Simulation summary

GeSi5N8 (Pm, #6), (010)-plane biaxial strain: +3%
functional: r²SCAN0
computed Eg^dir: 6.179 eV